| Formula | Space group | Case | Theory | Energy relative to the unstrained cell [meV/atom] | Mean in-plane stress, positive in tension [GPa] |
|---|---|---|---|---|---|
| CoNiCuAl3 | Pm | -0.75% biaxial strain in the (010) plane | MACE-MPA-0 (machine-learned potential) | 0.767 | -1.330 |
| tetragonal Al<sub>2</sub>AsP | P-4m2, no. 115 | (001) plane strained biaxially by +2.4%, remaining dimensions unchanged | GGA-PBE | 12.74 | 3.674 |
| tetragonal O<sub>2</sub>Zr | - | under biaxial strain of -1% in the (110) plane | GGA-PBEsol | 3.312 | -4.436 |
| cubic Ba<sub>2</sub>O<sub>6</sub>TeZn | Fm-3m, no. 225 | under biaxial strain of +1% in the (001) plane | GGA-PBE | 0.902 | 0.994 |